DFT results

r2SCAN+rVV10 gives the reaction TiCl4 → TiCl3* + Cl* (dissociative adsorption) on adsorbate-free monoclinic WO$_{3}$(001) (in-plane supercell area 1.08 nm²) an interatomic distance of the newly created Ti-O bond in the reaction product of 1.78 Å and an interatomic distance of the newly created Cl-W bond in the reaction product of 2.41 Å.